{"formula": "C7H13NO2", "sg": "#2", "xc": "r2SCAN+rVV10", "shortest H–N bond length [Å]": 1.04, "shortest C–H bond length [Å]": 1.09, "shortest C–O bond length [Å]": 1.26}
{"formula": "Ag3BS3", "sg": "#15", "xc": "DFT-r2SCAN", "shortest B–S bond length [Å]": 1.82, "shortest Ag–S bond length [Å]": 2.48}
{"formula": "PmTbS3", "sg": "Pnma", "xc": "DFT-r2SCAN", "shortest Tb–S bond length [Å]": 2.75, "shortest Pm–S bond length [Å]": 2.80}
{"formula": "C7H7Br", "sg": "#4", "xc": "r2SCAN+rVV10", "shortest C–H bond length [Å]": 1.08, "nearest-neighbour C–C distance [Å]": 1.39, "shortest C–Br bond length [Å]": 2.01}